Within DFT (PBEsol), the Fr5HF4 (110) surface (I4/m, tetragonal) (13.7 Å thin film) is found to have a theoretical VBM–CBM gap of 2.3 eV.

BeCd2ZnS4 (R3m, rhombohedral) was studied in HSE06 hybrid DFT, where its theoretical VBM–CBM gap equals 2.7 eV.

Within r2SCAN+rVV10, a sheet of InRhBr6 (C2, monoclinic) (thickness of 2 layers) is found to have a theoretical VBM–CBM gap of 2.1 eV.

The (110) surface of Ca2Sn2AsP (P4mm) (11.8 Å film) was studied in DFT (PBEsol), where its theoretical VBM–CBM gap equals 0.0 eV.